At the HSE06 + SOC level, electrons in the conduction band of SrTiN2 in P4/nmm, #129 shows a thermoelectric power at 300 K and a carrier density of 1e+18 cm⁻³ of -468 μV K⁻¹, a thermoelectric power at 300 K and a carrier density of 1e+19 cm⁻³ of -270 μV K⁻¹ and a thermoelectric power at 300 K and a carrier density of 1e+20 cm⁻³ of -83 μV K⁻¹.
At the r2SCAN + SOC level, electrons in the conduction band of Ba2Sc2O5 in P4/mmm, #123 shows a thermoelectric power at 300 K and a carrier density of 1e+18 cm⁻³ of -454 μV K⁻¹, a thermoelectric power at 300 K and a carrier density of 1e+19 cm⁻³ of -260 μV K⁻¹, a thermoelectric power at 300 K and a carrier density of 1e+20 cm⁻³ of -97 μV K⁻¹ and a thermoelectric power at 300 K and a carrier density of 1e+21 cm⁻³ of -23 μV K⁻¹.
At the HSE06 + SOC level, holes in LiGaO2 in Pna21 shows a thermoelectric power at 300 K and a carrier density of 1e+18 cm⁻³ of 596 μV K⁻¹, a thermoelectric power at 300 K and a carrier density of 1e+19 cm⁻³ of 399 μV K⁻¹, a thermoelectric power at 300 K and a carrier density of 1e+20 cm⁻³ of 216 μV K⁻¹ and a thermoelectric power at 300 K and a carrier density of 1e+21 cm⁻³ of 106 μV K⁻¹.
At the HSE06 + SOC level, hole transport in InAlF4 in C2/c, #15 shows a thermoelectric power at 300 K and a carrier density of 1e+18 cm⁻³ of 582 μV K⁻¹, a thermoelectric power at 300 K and a carrier density of 1e+19 cm⁻³ of 384 μV K⁻¹, a thermoelectric power at 300 K and a carrier density of 1e+20 cm⁻³ of 188 μV K⁻¹ and a thermoelectric power at 300 K and a carrier density of 1e+21 cm⁻³ of 35 μV K⁻¹.
According to HSE06 + SOC, electrons in the conduction band of InGa7O12 in P-1, #2 has a thermoelectric power at 300 K and a carrier density of 1e+18 cm⁻³ of -324 μV K⁻¹, a thermoelectric power at 300 K and a carrier density of 1e+19 cm⁻³ of -143 μV K⁻¹ and a thermoelectric power at 300 K and a carrier density of 1e+20 cm⁻³ of -39 μV K⁻¹.
According to r2SCAN + SOC, electrons in the conduction band of La4Te3S4 in C2/m, #12 has a thermoelectric power at 300 K and a carrier density of 1e+18 cm⁻³ of -635 μV K⁻¹, a thermoelectric power at 300 K and a carrier density of 1e+19 cm⁻³ of -438 μV K⁻¹, a thermoelectric power at 300 K and a carrier density of 1e+20 cm⁻³ of -250 μV K⁻¹ and a thermoelectric power at 300 K and a carrier density of 1e+21 cm⁻³ of -62 μV K⁻¹.
At the r2SCAN + SOC level, hole transport in La6ZnGe2S14 in P3, #143 shows a thermoelectric power at 300 K and a carrier density of 1e+18 cm⁻³ of 532 μV K⁻¹, a thermoelectric power at 300 K and a carrier density of 1e+19 cm⁻³ of 338 μV K⁻¹, a thermoelectric power at 300 K and a carrier density of 1e+20 cm⁻³ of 174 μV K⁻¹ and a thermoelectric power at 300 K and a carrier density of 1e+21 cm⁻³ of 76 μV K⁻¹.
According to r2SCAN + SOC, electrons in the conduction band of AgBiMo2O8 in I-4, #82 has a thermoelectric power at 300 K and a carrier density of 1e+18 cm⁻³ of -616 μV K⁻¹, a thermoelectric power at 300 K and a carrier density of 1e+19 cm⁻³ of -418 μV K⁻¹, a thermoelectric power at 300 K and a carrier density of 1e+20 cm⁻³ of -228 μV K⁻¹ and a thermoelectric power at 300 K and a carrier density of 1e+21 cm⁻³ of -82 μV K⁻¹.